Computed values

Compound; Space group; Case; Theory; Remark; Result
Be16TeSe7S8; I-42m, no. 121; -; r²SCANh; -; computed Eg 3.3 eV
SrEu2Zn; P4/mmm, no. 123; -; r²SCAN+rVV10; -; incompressibility 21 GPa
Bi2Ir2O7 (bismuth iridate); Fd-3m, no. 227; -; DFT (r2SCAN); -; lowest antisite pair formation energy 2.70 eV
FeIr; Pm-3m; neutral Fe vacancy, Fe-rich; DFT (r2SCAN); -; defect formation energy 1.5 eV
TiCoGa5(112) slab; P4/mmm, no. 123; -; DFT (r2SCAN); on (112), C next to Ga, O to Ga and Ti, at a higher saddle than the lowest, with the bond at 1.73 Å; r²SCAN transition state energy for dissociative chemisorption of CO2 0.35 eV
L12 Ni3Ge; Pm-3m, no. 221; -; DFT (r2SCAN); -; "specific surface energy of the easiest face in its most favourable termination 1.81 J m-2; electron work function for the energetically most favorable surface orientation and termination 4.90 eV"
SrLaAlO4 (LSAO); I4mm, no. 107; -; hybrid DFT (HSE06); -; formation enthalpy -3.3 eV atom⁻¹
Ca7CuV8O16; C2/m, no. 12; -; r²SCAN+U; -; average volume per atom 11 A^3/atom